Simulation summary

Task: estimate the HSE06 hybrid DFT result for the (100) surface plane of monoclinic C₁₆H₁₂CdCl₂N₄O₂ [C2/c] (H termination above H and C, from the bulk band edges).
Answer: E_vac − E_CBM 2.32 eV